DFT results

PBE+D3(BJ) run on monoclinic MoReS₄ (space group No. 6) finished: average volume per atom = 17.0 Å³ per atom
GGA-PBE run on (112̄0) rhombohedral ordered InP₀.₅Sb₀.₅ surface (space group No. 160), 6.6-Å-thick slab finished: computed minimum vertical band gap = 0.569 eV
r²SCAN+D4 run on rhombohedral ordered Cd₀.₅Hg₀.₅Se₀.₂₅Te₀.₇₅ (space group No. 160), In dopant on a Hg site (In_Hg) (next to 4 Te), 1-in-8 replacement finished: computed E_gap (HOMO-LUMO) = 0.000 eV
DFT-LDA run on NbSe2 (space group P63/mmc) finished: average DOS within approximately ±0.2 eV of the Fermi level = 0.924 states/eV per atom
SCAN run on tetragonal BaCa₂PbO (space group No. 123) (remark: doubtful: it includes the strain energy of another functional's geometry) finished: energy relative to the composition-weighted average of Ba₃PbO and Ca₃PbO in their Pm3̄m forms = 110.0 meV/atom
r²SCAN+D4 run on monoclinic In₄AlGaAs₆ (space group No. 8), neutral In vacancy (V_In) (site 2 of 2), 36-atom supercell, elemental reference states (remark: doubtful: it includes the strain energy of another functional's geometry) finished: ΔE_f = 4.11 eV
GGA-PBE run on (001) orthorhombic HfZr₂N₃ surface (space group No. 71), 9.6-Å-thick slab finished: average DOS within approximately ±0.2 eV of the Fermi level = 0.351 states/eV per atom
GGA-PBE run on trigonal ordered WSe₁.₅Te₀.₅ (space group No. 156), neutral Se on the W site (Se_W) (next to 3 Se and 3 Te), 24-atom supercell, elemental reference states (remark: doubtful: it includes the strain energy of another functional's geometry) finished: ΔE_f = 3.19 eV
PET-OMat-S (machine-learned potential) run on MoPt2-type VPt2 (space group Immm), (001) surface, 4.2 Å film finished: γ_surf = 2.17 J m⁻²
DFT-LDA run on (010) orthorhombic TiVO₄ surface (space group No. 65), 6.5-Å-thick slab finished: total magnetic moment per atom = 0.17 μB/atom
vdW-DF-C09 run on Rh finished: average DOS within approximately ±0.2 eV of the Fermi level = 1.315 states/eV per atom, mean Fermi velocity ⟨v_F⟩ = 6.110 10⁵ m/s
GGA-PBE run on SnSiO4 (space group P21) (remark: doubtful) finished: average volume per atom = 16.5 Å³ per atom
SCAN run on GaAl3As4 (space group Pm) (remark: doubtful: it includes the strain energy of another functional's geometry) finished: formation energy = -0.54 eV/atom
MACE-MPA-0 (machine-learned potential) run on tetragonal Li₃Ti₈O₁₆ (space group No. 115), neutral N interstitial defect (Nᵢ), 27-atom supercell, elemental reference states finished: ΔE_f = 3.12 eV
GGA-PBEsol run on trigonal TaSi₂ (space group No. 151), Sb dopant on a Si site (Sb_Si), 1-in-18 replacement finished: cell length a = 4.801 Å, c lattice constant = 6.605 Å, average distance from the dopant site to its 14 nearest neighbors = 2.913 Å, lattice volume change on a per-atom basis = 2.342 %
GGA-PBE run on orthorhombic SrIrO₃ (space group No. 63), neutral Sr vacancy (V_Sr), 30-atom simulation cell (remark: doubtful) finished: average DOS within approximately ±0.4 eV of the Fermi level = 0.556 states/eV per atom
GGA-PBE run on (001) CrB-type NbB surface, 9.5-Å-thick slab finished: average nearest-neighbor distance = 2.072 Å, slab thickness d between the centres of the outermost atoms = 7.792 Å, minimum interatomic distance = 1.774 Å
MACE-MPA-0+D3(BJ) (machine-learned potential) run on monoclinic HfSn₂Se₆ (space group No. 12), ultrathin sheet, 2L finished: energy of cleavage = 0.38 J m⁻²
DFT-LDA run on triclinic ordered HfSTe₀.₂₅Se₀.₇₅ (space group No. 1) finished: directionally averaged hole effective mass (harmonic mean) = 0.273 m_e
GGA-PBEsol run on (0001) corundum-type Ti₂O₃ surface, 4.6-Å-thick slab finished: computed bandgap energy = 0.00 eV; vs lab value: bulk Ti2O3 (R-3c): band gap = 0.1 eV
HSE run on SnSi2Ge3 (space group Pmn21), (100) surface, 4.0 Å film, hydrogen-capped finished: E_vac − E_CBM = 2.61 eV
GGA-PBE run on cubic Li₂PtSb (space group No. 216) finished: cell length a = 6.355 Å
GGA-PBE run on monoclinic TiNb₂Al₉ (space group No. 12), neutral C interstitial defect (Cᵢ), 36-atom supercell, elemental reference states finished: ΔE_f = 0.89 eV
GGA-PBEsol run on (101) tetragonal NiIn₂ surface (space group No. 140), 10.3-Å-thick slab finished: work function Φ = 4.30 eV
r²SCAN+rVV10 run on Cu2Ag4GaSn (space group Amm2) finished: average DOS within approximately ±0.4 eV of the Fermi level = 0.286 states/eV per atom
DFT-LDA run on MgZnTe2 (space group R3m), (11-20) surface, 8.8 Å film finished: ionization potential = 5.70 eV
rSCAN run on (0001) rhombohedral ordered W₀.₂₅Mo₀.₇₅ surface (space group No. 166), 4.5-Å-thick slab (remark: doubtful: it includes the strain energy of another functional's geometry) finished: γ_surf = 3.25 J m⁻²
GGA-PBE run on (101̄0) hexagonal Ta₂ZrN₃ surface (space group No. 189), 4.6-Å-thick slab finished: average DOS within approximately ±0.2 eV of the Fermi level = 0.559 states/eV per atom
DFT-LDA run on rhombohedral ordered Cd₀.₅Zn₀.₅Se (space group No. 160) finished: cell length a = 4.088 Å, c lattice constant = 20.24 Å
GGA-PBEsol run on (100) tetragonal CoNiCu surface (space group No. 107), 6.2-Å-thick slab finished: γ_surf = 2.54 J m⁻²
GGA-PBEsol run on tetragonal BaZrO₃ (space group No. 140), neutral O vacancy (V_O) (site 1 of 2), 30-atom supercell, elemental reference states (remark: doubtful: it includes the strain energy of another functional's geometry) finished: ΔE_f = 6.67 eV
DFT-LDA run on Janus SnSSe (space group P3m1), sheet, 3 layers finished: energy of cleavage = 0.19 J m⁻²